DFT results

Q: What does DFT (PBEsol) give for a single Zn adatom at a B step (with a triangular microfacet) of Pd(111) (remark: the same calculation in r2SCAN+rVV10 missed its lab check on metal adatoms; the program warned about an electronic state)?
A: The step-foot adsorption energy, E_ads = E(slab+atom) − E(slab) − E(atom) is -2.855 eV.

Task: estimate the r²SCAN+rVV10 result for a single cobalt adatom at an A-type step, with its square microfacet, on Zn(0001) (remark: this method missed its lab check on metal adatoms; the adatom is metastable, as it's lower once it enters or rearranges the surface).
Answer: step-foot adsorption energy, E_ads = E(slab+atom) − E(slab) − E(atom) -3.608 eV

Task: estimate the DFT (PBEsol) result for a single Sb adatom at a B step (with a triangular microfacet) of Rh(111) (remark: not checked against measurements).
Answer: step-foot adsorption energy, E_ads = E(slab+atom) − E(slab) − E(atom) -5.785 eV

Q: What does RPBE give for an isolated Hf adatom at a close-packed step edge of Ir(100) (remark: the same calculation in r2SCAN+rVV10 missed its lab check on metal adatoms)?
A: The step-foot adsorption energy, E_ads = E(slab+atom) − E(slab) − E(atom) is -8.463 eV.

Q: What does RPBE give for an adsorbed Ir monomer at a type-B step (triangular microfacet) on Hf(0001) (remark: the same calculation in r2SCAN+rVV10 missed its lab check on metal adatoms; the adatom is metastable, as it's lower once it enters or rearranges the surface)?
A: The step-foot adsorption energy, E_ads = E(slab+atom) − E(slab) − E(atom) is -8.296 eV.

Task: estimate the RPBE result for a single Ir adatom at a B step (with a triangular microfacet) of fcc Co(111) (remark: the same calculation in r2SCAN+rVV10 missed its lab check on metal adatoms; the adatom is metastable, as it's lower once it enters or rearranges the surface).
Answer: step-foot adsorption energy, E_ads = E(slab+atom) − E(slab) − E(atom) -5.771 eV

Task: estimate the DFT (PBEsol) result for a single silver adatom at an A-type step, with its square microfacet, on Cu(111) (remark: the same calculation in r2SCAN+rVV10 missed its lab check on metal adatoms).
Answer: step-foot adsorption energy, E_ads = E(slab+atom) − E(slab) − E(atom) -3.136 eV

Q: What does RPBE give for a single nickel adatom at an A-type step, with its square microfacet, on Al(111) (remark: the same calculation in r2SCAN+rVV10 missed its lab check on metal adatoms; the adatom is metastable, as it's lower once it enters or rearranges the surface)?
A: The step-foot adsorption energy, E_ads = E(slab+atom) − E(slab) − E(atom) is -4.661 eV.

Q: What does RPBE give for a single rhodium adatom at an A-type step, with its square microfacet, on Ni(111) (remark: the same calculation in r2SCAN+rVV10 missed its lab check on metal adatoms)?
A: The step-foot adsorption energy, E_ads = E(slab+atom) − E(slab) − E(atom) is -4.626 eV.

Q: What does RPBE give for a single Zn adatom at a B step (with a triangular microfacet) of Ag(111) (remark: the same calculation in r2SCAN+rVV10 missed its lab check on metal adatoms)?
A: The step-foot adsorption energy, E_ads = E(slab+atom) − E(slab) − E(atom) is -0.771 eV.